Computed values

compound	symmetry	method	K_0 [GPa]
rhombohedral Ru4AlSi3	R-3m	r2SCAN meta-GGA	269